First-principles data

| Compound | Symmetry | Method | DOS at EF [per eV per atom] |
|---|---|---|---|
| CaSc5Zn6 | Immm | DFT (r2SCAN) | 0.63 |
| BiCu3Ni4O12 | Im-3 | r2SCAN+U | 0.18 |